intermetallic CaNi2Al3 in P6/mmm, No. 191 by r2SCAN+rVV10 => Vzz(Ca) 2.60 10²¹ V/m², calcium quadrupole asymmetry parameter 0.00, highest ⁴³Ca zero-field quadrupole resonance frequency 0.55 MHz, ⁴³Ca quadrupolar coupling constant 2.57 MHz
1H-CaAlSi in P-6m2, element: Ca by r2SCAN => Vzz(Ca) 0.67 10²¹ V/m², calcium quadrupole asymmetry parameter 0.00, ⁴³Ca quadrupolar coupling constant 0.66 MHz, highest ⁴³Ca zero-field quadrupole resonance frequency 0.14 MHz
CaSb2 in P21/m by r2SCAN+rVV10 => Vzz(Ca) 0.88 10²¹ V/m², calcium quadrupole asymmetry parameter 0.37, highest ⁴³Ca zero-field quadrupole resonance frequency 0.18 MHz, ⁴³Ca quadrupolar coupling constant 0.87 MHz
calcium rhodium silicide (CaRh2Si2) in I4/mmm, No. 139, element: Ca by r2SCAN+rVV10 => Vzz(Ca) -2.04 10²¹ V/m², calcium quadrupole asymmetry parameter 0.00, ⁴³Ca quadrupolar coupling constant 2.01 MHz, highest ⁴³Ca zero-field quadrupole resonance frequency 0.43 MHz